DFT results

We ran GGA-PBEsol on the band of the antisymmetric Si-O stretch of O bonded to two Si (one mode per cell) at the reacting site after the step O-H* + SiMe3(NEt2) → O-SiMe2(NEt2)* + CH4 on amorphous SiO2 with a surface OH density of 4.1 nm⁻² (1.5 nm² cell) (remark: one small patch, and a learned potential made the glass; the product may have lower forms) and found that its mean bond distance of the stretching bonds is 1.627 Å.